First-principles data

SrHfIr2Al (No. 119) was studied in LAK, where its volume per atom equals 21.3 Å^3/atom.